Calculated properties

Q: What does RPBE on r2SCAN geometries give for one impact of a neutral 25 eV Ar atom on clean TiN(100) surface (normal incidence, aimed 0.1 Å from the highest atom (N), path passing 0.10 Å from N at the top and 0.10 Å from Ti 2.2 Å below the top, slab at 0 K, at peak force on the projectile) (remark: not checked against measurements; one trajectory, not a mean)?
A: The potential energy (relative to the slab at rest and the projectile far away) is 10.40 eV.

Q: What does PBEsol on r2SCAN geometries give for one impact of a neutral 50 eV Ar atom on rearranged form of bare β-Si3N4(0001) (incident at 75° from the normal, on a line that passes 1.55 Å from N 0.5 Å below the top and 1.64 Å from Si 0.9 Å below the top, slab at 0 K, at the moment of the greatest force on the projectile) (remark: not checked against measurements; one trajectory, not a mean)?
A: The potential energy (relative to the slab at rest and the projectile far away) is 4.68 eV.

Q: What does PBEsol on r2SCAN geometries give for one impact of a neutral 25 eV Ne atom on freestanding graphene (incident along the normal, aimed at a point 0.1 Å from the highest C atom, on a line that passes 0.10 Å from C at the top and 1.36 Å from C at the top, slab at 0 K, at the moment of the greatest force on the projectile) (remark: not checked against measurements; one trajectory, not a mean)?
A: The potential energy (relative to the slab at rest and the projectile far away) is 14.71 eV.

Q: What does r2SCAN+rVV10 on r2SCAN geometries give for one impact of a neutral 25 eV Ne atom on initially bare Si(100), with buckled dimers (p(2×2)), after adding 13.5 F per nm² (incident along the normal, aimed at a point 0.1 Å from the highest Si atom, on a line that passes 1.30 Å from F 0.8 Å above the top and 1.50 Å from F 0.6 Å above the top, slab at 0 K, at the moment of the greatest force on the projectile) (remark: not checked against measurements; one trajectory, not a mean)?
A: The potential energy (relative to the slab at rest and the projectile far away) is 15.22 eV.